Simulation summary

CCHCHCHC adsorbed on Ru(0001) with an N precoverage of 3.9 nm⁻², 1.02 nm² of surface per periodic cell by rev-vdW-DF2 (remark: this method missed its lab check on clean surfaces; the layer rearranges into a higher form than its reference, and a lower one may exist; the search may have missed a lower arrangement of the layer) → formation energy referenced to gas-phase CH$_4$ and H$_2$ 4.78 eV, change in E$_{ads}$ with respect to the pristine surface (positive = less strongly bound) 0.99 eV